Within r2SCAN+rVV10, the reaction Al-N + H2O → Al-OH + H-N of one molecule with one Al-N bond in non-crystalline AlN (at one 1.86 Å bond picked for a low transition state, with the attacked Al bonded to 4 N, and the leaving N to 4 Al at angles of 86°, 107° and 162° to the bond, in the product) (remark: a learned potential made the glass; other bonds change too; the molecule falls apart with no barrier; the attacked bond doesn't fully break) is found to have an Al(attacked)–N(leaving) distance of 1.99 Å, an Al(attacked)–O(molecule) distance of 2.02 Å, an interatomic distance between the reacting molecule's O and the migrating H of 2.07 Å and a distance d(N–H) between the leaving and transferred atoms of 1.05 Å.